{"compound": "Al2ZnP2S", "space_group": "No. 156", "method": "r2SCAN meta-GGA", "modulus of rigidity (G) [GPa]": 46, "modulus of elasticity [GPa]": 117}
{"compound": "BiSbO3", "space_group": "P21/c", "system": "Sn on Sb's site", "method": "the study of a defect (r2SCAN+rVV10, against HSE06's band edges)", "defect formation energy at mid-gap under the most favorable growth conditions [eV]": 1.16}
{"compound": "ordered Hf0.75Ti0.25O2", "space_group": "No. 121", "method": "r2SCAN meta-GGA", "magnetization M [μ_B/atom]": 0.0}
{"compound": "marcasite FeTe2", "space_group": "Pnnm", "method": "HSE06 hybrid DFT", "calculated direct gap E_g^dir [eV]": 1.46, "calculated E_g^SOC [eV]": 1.09, "experimental value": "band gap = 0.92 eV (thermal gap)"}
{"compound": "LaBi7Sc7SbO24", "space_group": "R3", "method": "r2SCAN meta-GGA", "ρ [g/cm^3]": 7.24, "formation energy with respect to competing phases [meV/atom]": 76, "cohesive energy E_c [eV per atom]": 5.48}
{"compound": "(101)-oriented Ba3SnP8F48 surface", "space_group": "No. 8", "method": "r2SCAN+rVV10", "surface energy per unit area [J/m²]": 0.3}
{"compound": "Mo13C10 (molybdenum carbide)", "space_group": "No. 44", "system": "treated as non-magnetic", "method": "r2SCAN meta-GGA", "ΔH_f [eV per atom]": 0.0}
{"compound": "Li2CdSiSe4", "space_group": "Pmn21", "method": "r2SCAN+rVV10", "ΔH_f [eV per atom]": -1.0}
{"compound": "MgAgPS4", "space_group": "No. 33", "method": "r2SCAN+rVV10", "modulus of rigidity (G) [GPa]": 15, "modulus of elasticity [GPa]": 39}
{"compound": "Na7O4H", "space_group": "No. 160", "system": "element: Na, temperature: 600, vacancies: 2", "method": "PET-MAD corrected by r2SCAN, by classical dynamics", "log₁₀ of the sodium self-diffusion coefficient (or its upper limit) from molecular dynamics with a DFT-corrected interatomic potential at 600 K with 2% of Na sites vacant [cm²/s]": -6.04, "log₁₀ of the 600 K Na ionic conductivity σ (Na vacancy fraction 2%, may be an upper limit) [log₁₀ of S/cm]": -0.89, "Arrhenius activation energy of sodium diffusivity with 2% of sodium sites unoccupied from MD simulations using a DFT-corrected machine-learning potential [eV]": 0.35}
{"compound": "Cs2SrNi4Ge4", "space_group": "I4/mmm", "method": "r2SCAN+rVV10", "magnetization M [μ_B/atom]": 0.0}
{"compound": "Ti6CaC3O6", "space_group": "No. 162", "system": "He at an interstitial site", "method": "r2SCAN meta-GGA", "binding energy of an extra helium atom to the host lattice [eV]": -0.30, "ΔV on adding one He atom [Å^3]": 2.4, "change in total cell magnetisation on addition of one helium atom [μ_B]": 0.00}